We ran LDA on Se substituting for Te (site 4 of 4) in Cd5STe4 [Cm] (1 in 12) (remark: doubtful: it includes the strain energy of another functional's geometry) and found that its substitution energy is -0.34 eV.
When Te substituting for Se in Ag2HgSnS2Se2 [C2] (1 in 8) is calculated with PET-OMAD-S (machine-learned potential), the substitution energy is 0.29 eV.
We ran SCAN+rVV10 on As substituting for P (site 1 of 8) in Ga3Al3B2P8 [R3m] (1 in 24) (remark: doubtful: it includes the strain energy of another functional's geometry) and found that its substitution energy is 0.08 eV.
When Be incorporated on the Al sublattice (Be<sub>Al</sub>) in Al<sub>2</sub>Ru [I4/mmm] (1-in-18 replacement) is calculated with PBEsol, the substitution energy is 0.81 eV.
When Bi incorporated on the Si sublattice (Bi<sub>Si</sub>) in Hf<sub>5</sub>Si<sub>3</sub> [P6<sub>3</sub>/mcm] (1-in-12 replacement) is calculated with PET-OMat-S (machine-learned potential), the substitution energy is 2.25 eV.
When Nb incorporated on the Ta sublattice (Nb<sub>Ta</sub>) (site 2 of 2) in Mo<sub>8</sub>Ta<sub>3</sub> [C2/m] (1-in-9 replacement) is calculated with r²SCAN+rVV10 (remark: doubtful: it includes the strain energy of another functional's geometry), the substitution energy is 0.18 eV.
We ran PBEsol on Ag substituting for Al in Ti2AlC MAX phase [P63/mmc] (1 in 8) and found that its substitution energy is 1.23 eV.
We ran r2SCAN on Ba substituting for Sr (site 1 of 2) in Sr6S5Se [C2/m] (1 in 24) and found that its substitution energy is 0.22 eV.
When Hg incorporated on the Zn sublattice (Hg<sub>Zn</sub>) in ZnPtSr [P-6m2] (1-in-8 replacement) is calculated with r²SCAN+rVV10, the substitution energy is 0.28 eV.
We ran r²SCAN+SOC on Nb incorporated on the Hf sublattice (Nb<sub>Hf</sub>) in Bi<sub>2</sub>Pt<sub>2</sub>HfMg [Fdd2] (1-in-4 replacement) (remark: doubtful: it includes the strain energy of another functional's geometry) and found that its substitution energy is 1.82 eV.
We ran PBEsol on Cd incorporated on the Ca sublattice (Cd<sub>Ca</sub>) in Ca<sub>4</sub>GeP [P4/mmm] (1-in-16 replacement) and found that its substitution energy is 1.07 eV.
We ran LDA on Nb incorporated on the Ta sublattice (Nb<sub>Ta</sub>) (site 1 of 2) in InTa<sub>4</sub>C<sub>2</sub>P [P-6m2] (1-in-16 replacement) (remark: doubtful: it includes the strain energy of another functional's geometry) and found that its substitution energy is -0.11 eV.
We ran LDA on Se incorporated on the O sublattice (Se<sub>O</sub>) in Bi<sub>2</sub>BaO<sub>6</sub> [P-31m] (1-in-18 replacement) (remark: doubtful: it includes the strain energy of another functional's geometry) and found that its substitution energy is 2.09 eV.
When Ga incorporated on the In sublattice (Ga<sub>In</sub>) (6-fold site) in BiIn<sub>5</sub>Ag<sub>2</sub>Ni<sub>2</sub> [P3m1] (1-in-15 replacement) is calculated with PET-OMat-S (machine-learned potential), the substitution energy is -0.22 eV.
When Na incorporated on the Sr sublattice (Na<sub>Sr</sub>) in Ga<sub>4</sub>Ir<sub>2</sub>RuSr [R-3m] (1-in-4 replacement) is calculated with BEEF-vdW (remark: doubtful: it includes the strain energy of another functional's geometry), the substitution energy is 1.51 eV.
We ran PBEsol on Cd incorporated on the Ag sublattice (Cd<sub>Ag</sub>) (next to 8 Ag and 4 Sn) in SnGa<sub>2</sub>In<sub>2</sub>Ag<sub>7</sub> [Cmmm] (1-in-14 replacement) and found that its substitution energy is 0.11 eV.
When Ir incorporated on the Zn sublattice (Ir<sub>Zn</sub>) in cubic spinel Ga<sub>2</sub>ZnO<sub>4</sub> (1-in-4 replacement) is calculated with BEEF-vdW (remark: doubtful: it includes the strain energy of another functional's geometry), the substitution energy is 5.82 eV.
We ran HSE06 on vanadium incorporated on the Mo sublattice (site 2 of 3) in Mo<sub>5</sub>Ti<sub>2</sub> [R-3m] (1-in-20 replacement) (remark: doubtful: it includes the strain energy of another functional's geometry) and found that its substitution energy is 0.20 eV.
We ran LDA on Y incorporated on the In sublattice (Y<sub>In</sub>) in wolframite TaInO<sub>4</sub> (1-in-4 replacement) (remark: doubtful: it includes the strain energy of another functional's geometry) and found that its substitution energy is -5.36 eV.
When Cu incorporated on the Cd sublattice (Cu<sub>Cd</sub>) (next to 3 S and 1 Se) in ordered Mg<sub>0.25</sub>Cd<sub>0.75</sub>S<sub>0.75</sub>Se<sub>0.25</sub> [P1] (1-in-12 replacement) is calculated with PBEsol, the substitution energy is 1.50 eV.
We ran r2SCAN on Hf incorporated on the Zr sublattice (Hf<sub>Zr</sub>) in CrV<sub>3</sub>Zr<sub>2</sub> [R-3m] (1-in-8 replacement) and found that its substitution energy is -0.10 eV.
When Au incorporated on the Rh sublattice (Au<sub>Rh</sub>) (next to 5 Pt and 7 Rh) in Pt<sub>5</sub>Rh<sub>7</sub> [C2/m] (1-in-21 replacement) is calculated with LDA (remark: doubtful: it includes the strain energy of another functional's geometry), the substitution energy is 0.70 eV.
We ran r²SCAN+SOC on Hg incorporated on the Zn sublattice (Hg<sub>Zn</sub>) (next to 1 Rh, 9 Ti and 4 Zn) in Zn<sub>2</sub>RhTi<sub>3</sub> [P4mm] (1-in-8 replacement) (remark: doubtful: it includes the strain energy of another functional's geometry) and found that its substitution energy is 0.24 eV.
We ran BLYP on Bi incorporated on the Sn sublattice (Bi<sub>Sn</sub>) in ordered Sn<sub>0.1</sub>Ge<sub>0.9</sub> [I-4m2] (1-in-5 replacement) (remark: doubtful: it includes the strain energy of another functional's geometry) and found that its substitution energy is 0.53 eV.